Calculated properties

α-quartz SiO2(0001) with 9.7 F per nm², etch step (*O)2SiF2 + ClF3(g) → (*O)SiF3 + *OClF2 (ClF3 breaking the Si-O back bond), surface area of 1.44 nm² per cell by transition-state theory on ωB97M-V//r2SCAN+rVV10 with a CCSD(T) cluster correction (remark: r2SCAN+rVV10 missed its lab check on barriers; a lower path may exist) -> log10 of the rate of crossing the barrier in s⁻¹ (from the gas at 1 Torr, per free site, 25 °C) -20.8, log10 of the rate of crossing the barrier in s⁻¹ (from the gas at 1 Torr, per free site, 250 °C) -12.0, log10 of the rate of crossing the barrier in s⁻¹ (from the gas at 1 Torr, per free site, 600 °C) -7.1, log10 of the rate constant of crossing the barrier in s⁻¹ (from the adsorbed state, 25 °C) -13.8, log10 of the rate constant of crossing the barrier in s⁻¹ (from the adsorbed state, 250 °C) -3.5, log10 of the rate constant of crossing the barrier in s⁻¹ (from the adsorbed state, 600 °C) 2.0
isolated neutral I–Cs diatomic system, lowest state found, impact parameter b = 0, vs. Ecm by scalar-relativistic MP2 (remark: not checked against measurements) -> distance of closest approach (at 1 eV) 2.368 Å, distance of closest approach (at 3 eV) 2.262 Å, distance of closest approach (at 10 eV) 2.035 Å, distance of closest approach (at 30 eV) 1.726 Å, distance of closest approach (at 100 eV) 1.354 Å, distance of closest approach (at 300 eV) 1.041 Å
one F atom replacing one O atom in amorphous In-Ga-Zn oxide (In:Ga:Zn atomic ratio 2:1:3), site: O, original neighbors: In 2.10 Å, In 2.10 Å, Zn 2.17 Å, In 2.26 Å, Fermi level: CBM, reference states: ½F₂ and ½O₂ by HSE06 (relaxed in HSE06) (remark: a learned potential made the glass; not checked against measurements; one site in one model) -> formation energy (charge +1) -1.36 eV, formation energy (charge -1) 1.20 eV
clean Mo(110), inhibitor layer of 1,2,4-triazole (bound by triazole → C2H3N3*), A = 1.54 nm² per cell by rev-vdW-DF2//r2SCAN+rVV10 (remark: r2SCAN+rVV10 missed its lab check on layers' densities and losses) -> saturation coverage (until sites run out or further molecules gain over 2.0 eV less than the first) 2.6 molecules per nm²
amorphous gallium-zinc oxide (5:1 Ga:Zn), O atom (neighbours Ga at 1.83 Å (which has 4 O), Ga at 1.88 Å (4 O), Ga at 1.94 Å (3 O); 2.7 Å from the defect) at an O vacancy (charge +1; the missing O was bonded to 3 Ga; nearest metals Ga at 1.8 Å, Ga at 1.9 Å, Ga at 2.9 Å, Zn at 3.7 Å and Ga at 3.7 Å) by HSE06 on r2SCAN geometries (remark: a learned potential made the glass; this form is never the stable one in HSE06) -> net s spin on the atom (in its PAW sphere) 0.010 electrons, net p spin on the atom (in its PAW sphere) 0.041 electrons
one additional La atom in an amorphous SiO₂ network carrying one OH group per six Si atoms, charge state q = +1, arithmetic mean over cells by r2SCAN meta-GGA (remark: not checked against measurements; the glass is a bond-switching model; a saddle is unconfirmed; a lower path may be missing) -> barrier to migrate 10 Å from its lowest site 5.28 eV
monoclinic ZrO₂ (P2₁/c), Oᵢ center, charge -2, atom: O with 3 Zr at 2.09 to 2.20 Å and 5 O at 2.36 to 2.62 Å, part of the defect by HSE06 ΔSCF on r2SCAN geometries (remark: such values missed their lab check) -> core-level O 1s binding-energy shift (relative to the mean over O's sites in the perfect crystal) -1.39 eV
isolated neutral He–Mg diatomic system, lowest-energy electronic solution found by scalar-relativistic r2SCAN -> energy of the next electron configuration found above the lowest (0.25 Å apart) 0.59 eV, energy of the next electron configuration found above the lowest (0.3 Å apart) 0.64 eV, energy of the next electron configuration found above the lowest (0.35 Å apart) 0.60 eV, energy of the next electron configuration found above the lowest (0.4 Å apart) 0.41 eV, energy of the next electron configuration found above the lowest (0.45 Å apart) 0.06 eV, energy of the next electron configuration found above the lowest (0.5 Å apart) 0.33 eV
isolated neutral In–Pt diatomic system, state: lowest found, energy reference: free atoms by scalar-relativistic PBE0 (remark: not checked against measurements; lacks spin-orbit coupling, which matters here) -> interaction energy (1.1 Å apart) 195.2 eV, interaction energy (1.2 Å apart) 126.2 eV, interaction energy (1.3 Å apart) 81.78 eV, interaction energy (1.4 Å apart) 52.22 eV, interaction energy (1.5 Å apart) 32.52 eV, interaction energy (1.6 Å apart) 19.57 eV
reaction RuO₂Br₂(g) + e⁻ → RuOBr₂(g) + O⁻(g) by B2GP-PLYP-D3(BJ)//ωB97X-D3(BJ) (remark: not checked against measurements; a ground state's spin is unsure) -> thermochemical threshold energy at 0 K 2.93 eV
gas-phase reaction Ti(NMe2)3(OiPr) → Ti(NMe2)3 + OiPr by a collision-limit estimate on ωB97M(2)//PBE0-D3(BJ) (remark: not checked against measurements) -> log10 of an upper bound on the high-pressure rate constant in s⁻¹ (200 °C) -31.2, log10 of an upper bound on the high-pressure rate constant in s⁻¹ (300 °C) -22.3, log10 of an upper bound on the high-pressure rate constant in s⁻¹ (400 °C) -16.1
Al(C₂H₅)₂Cl* → Al(C₂H₅)₂* + Cl* on the Al-terminated Al₃Ta(110) surface by r2SCAN+rVV10//rev-vdW-DF2 (remark: this method puts whole depositions too far uphill) -> reaction energy (each species adsorbed separately) 0.58 eV
amorphous In-Ga-Zn-O (In:Ga:Zn = 2:2:1), Ga atom (bonded to 4 O at 1.83 to 1.86 Å), no defects, quench #2 by r2SCAN with semicore states (remark: such values missed their lab check; a learned potential made the glass; the sign means little, as η is near 1) -> quadrupole coupling C_Q of ⁷¹Ga 15.5 MHz
near-interface O vacancy with 2 N substituting for 2 adjacent O in model 2 of a-SiO₂ on a-InGaZnO₄, 0.5 Å into the a-InGaZnO₄ from interface 2 by HISS (remark: one site in one model; a metastable level in HSE06; the defect moves or rebonds away from this site; includes a wider rearrangement of the stack; an unsure charge correction; the same calculation in HSE06 missed its lab check) -> transition level above valence band of amorphous InGaZnO4 (+3/+2) 1.63 eV
bare W(110) versus amorphous Si₃N₄ with 4.3 NH₂ and 4.3 NH per nm², initial uptake of tetraisopropoxohafnium after the inhibitor acetic acid (100 Pa; a layer with a one-molecule gap in each cell wherever it stays), p_precursor = 10 Pa by transition-state theory on r2SCAN+rVV10 (no better than guessing on published processes) (remark: this method missed its lab check on sticking probabilities; first steps on ideal surfaces, not a film's selectivity; one patch of a glass that a learned potential made; the slab has a lower form; this approach missed its lab check on selectivity; uptake on W(110) is rough) -> log10 of the uptake rate on W(110) over that on Si3N4 (150 °C) -21.1, log10 of the uptake rate on W(110) over that on Si3N4 (250 °C) -17.1, log10 of the uptake rate on W(110) over that on Si3N4 (350 °C) -14.4
breaking of the Si-C bond in a cluster model of SiC or SiCO, Si(OH)₃-CH₂SiH₃, by H2O in the aqueous phase, no further explicit waters, etchant at 1 mol/L, direct path with no adduct by PBE0-D3(BJ)/SMD//B3LYP-D4 (remark: this method missed its lab check) -> Gibbs energy of the reactant complex relative to the separated reactants (25 °C) 5.5 kJ/mol, Gibbs energy of the transition state relative to the separated reactants (Si-O forms, Si-C breaks and H transfer, 25 °C) 196.8 kJ/mol, Gibbs energy of the product complex relative to the separated reactants (25 °C) -62.6 kJ/mol